First-principles data

| crystal | space group | functional | remark | theoretical offset of the absorption onset above the band gap [eV] | direct absorption onset at α = 10 μm⁻¹ [eV] | direct contribution to the absorption coefficient at 589 nm [per μm] | photovoltaic efficiency limit of a 0.5 μm film from direct optical transitions [%] |
|---|---|---|---|---|---|---|---|
| InSn$_4$As$_5$ | R3m, No. 160 | r2SCAN+rVV10 shifted to the HSE06 gap | - | 0.43 | 1.64 | 25 | 16.3 |
| Cu2NiF8 | P21/c | r2SCAN+U shifted to the HSE06 gap | - | 0.07 | 2.60 | 0.00 | 16.3 |
| ordered Mg$_{0.5}$Hg$_{0.5}$Te | P-4m2, No. 115 | r2SCAN+rVV10 shifted to the HSE06 gap | - | 0.05 | 2.33 | 5.7 | 30.9 |
| BaHgSbH | P3m1, No. 156 | r2SCAN+rVV10 shifted to the HSE06 gap | - | 0.02 | 1.39 | 17 | 16.0 |
| Y$_4$N$_2$Te$_2$S | C2/m, No. 12 | r2SCAN shifted to the HSE06 gap | - | 0.23 | 3.17 | 2.4 | 21.2 |
| K$_4$(O$_2$)F$_6$ | P-1, No. 2 | r2SCAN shifted to the HSE06 gap | - | 0.05 | 1.57 | 1.2 | 25.2 |
| Li$_2$HoSbS$_4$ | P2/m, No. 10 | r2SCAN shifted to the HSE06 gap | 4f levels left out | 0.47 | 3.14 | 0.00 | 9.6 |
| SiAs | Cmc2$_1$, No. 36 | r2SCAN+rVV10 shifted to the HSE06 gap | - | 0.41 | 2.82 | 0.28 | 14.4 |